Simulation summary

[HISS] β-Si3N4, Mg substituting for Si, total spin moment of 1 μB in the -1 charge state and 0 μB in the -2 charge state (remark: such values missed their lab check): FWHM at 0 K of the luminescence from electron capture by a centre of charge -1 = 0.71 eV, full width at half maximum of the emission band at 0 K for hole capture at charge -2 = 0.65 eV
[HSE06 on r2SCAN geometries] amorphous indium-gallium oxide (1:2 In:Ga), Ga atom (bonded to 4 O; to 5 O without the defect; 3.83 Å from the defect) at interstitial H (charge -1; as a hydroxyl; nearest metals Ga at 2.5 Å, In at 2.6 Å, Ga at 2.7 Å, In at 2.7 Å and In at 3.5 Å) (remark: such values missed their lab check; a learned potential made the glass; metals trap two of the electrons, and in HSE06 such forms are almost never as stable as charge +1; includes a lasting rearrangement of the glass): ⁷¹Ga QCC (C_Q) = 33.3 MHz
[r2SCAN+rVV10] Ge-doped rutile TiO2 (5 Ge replacing Ti in 8 formula units), one quasi-random cell, stress-free, space group Immm, the ideal rutile cell's axes a ≤ b (remark: this method missed its lab check; undoped rutile TiO2 comes out much too soft): polar soft-mode frequency ωSM along a = 81 1/cm, frequency of the b-polarised soft phonon = 81 1/cm, soft-mode frequency along the c axis = 394 1/cm, soft-mode fraction of the ionic dielectric constant along a = 0.13, fraction of the b-axis ionic permittivity due to the soft mode = 0.13, Δε_soft/ε_ion along c = 0.84
[CCSD(T)//ωB97X-D3(BJ)] the gas-phase dissociative ionization e⁻ + IrO(OH) → Ir(OH) + O⁺ + 2 e⁻ (remark: not checked against measurements; some of this molecule's thresholds have a large triples correction; includes a large, rough spin-orbit shift): thermochemical onset at 0 K = 19.56 eV
[r2SCAN+rVV10] AlH3(NMe3) adsorbed on Ir(111), with a quarter layer of O in fcc hollows (2×2), coverage 0.98 per nm², reacted: split into AlC3H11N (on Ir and O) and H (on Ir), 1 Al-H bond opened (remark: not checked against measurements; other products may be lower): reactive adsorption energy relative to the gas-phase molecule (negative = exothermic) = -5.28 eV
[r2SCAN+rVV10] restructured surface of fluorine-containing amorphous HfO2 following uptake of 6.7 HF per nm², lateral cell area of 1.20 nm² (remark: a rebuilt layer, which a real surface needn't reach; one patch of a glass that a learned potential made): Ev of the slab's upper half relative to E_vac = -7.34 eV, lowest unoccupied state in the upper half of the slab, referenced to the vacuum level = -2.66 eV
[rev-vdW-DF2 with HSE06 band edges] orthorhombic Si2CN4 [Aea2, orthorhombic], B substituting for C, μi = μi(pure element) for every species (remark: not checked against measurements): E_form (EF at midgap) = -0.70 eV, most stable charge state with the Fermi level at midgap = -1 e
[transition-state theory on r2SCAN+rVV10] a-SiO2 with an OH site density of 4.1 sites/nm², WCl5 adsorbed on a full inhibitor layer of acetic acid (bound by AcOH + OH* → C2H3O2* + H2O; 3.4 per nm²), less one molecule per cell,, lateral cell area: 1.45 nm² (remark: not checked against measurements; one patch of a glass that a learned potential made; the slab has a lower form; with estimated vibrations): kB T² d ln k_des/dT for molecular desorption at 400 °C = 1.28 eV, log10 of the frequency factor for molecular desorption in s⁻¹ at 400 °C = 17.9, log10 of the rate constant for non-dissociative desorption in s⁻¹ at 250 °C = 5.5, log10 of the rate constant for non-dissociative desorption in s⁻¹ at 400 °C = 8.3, log10 of the rate constant for non-dissociative desorption in s⁻¹ at 550 °C = 10.0
[r2SCAN+rVV10//rev-vdW-DF2] CH3Cl/NiSi(111) with mixed Ni/Si termination (remark: the same calculation in rev-vdW-DF2 missed its lab check on binding energies): harmonic Gibbs free energy of adsorption at 10 Pa and 200 °C = 0.60 eV, harmonic Gibbs free energy of adsorption at 10 Pa and 300 °C = 0.80 eV, harmonic Gibbs free energy of adsorption at 10 Pa and 400 °C = 1.00 eV
[rev-vdW-DF2] adsorbed CH2C on Al-terminated Al3Ti(110): q_ads (Bader) = -1.86 e, ΔWF on adsorption, 1.4 nm² per adsorbate = -0.11 eV, highest harmonic vibrational frequency of the adsorbate = 2977 1/cm
[rev-vdW-DF2//r2SCAN+rVV10] LaF3(0001), reaction La* + 3 F* + DME(g) → La vacancy + LaF3(DME)(g) (DME = 1,2-dimethoxyethane) at a top La atom (originally bonded to 9 F), lateral cell area of 1.33 nm² (remark: not checked against measurements): energy change of the overall reaction per etched atom = 3.94 eV
[harmonic transition-state theory on RPBE//rev-vdW-DF2] the reaction NH3* + I* → NH2* + HI* on Al-terminated θ-CuAl2(001) (remark: the barrier may be too low, as DFT didn't follow the whole path; a lower minimum lies just before the saddle): lg(kf/s⁻¹) at 200 °C, site-normalised, unit coverages = -2.2, lg(kf/s⁻¹) at 300 °C, site-normalised, unit coverages = 0.7, lg(kf/s⁻¹) at 400 °C, site-normalised, unit coverages = 2.8